With RPBE, we obtain for the isolated Hf adatom on Os(0001) at an A step (square microfacet) (remark: the same calculation in r2SCAN+rVV10 missed its lab check on metal adatoms) an adsorption energy at the base of the step, with respect to an isolated atom (negative means binding) of -7.811 eV.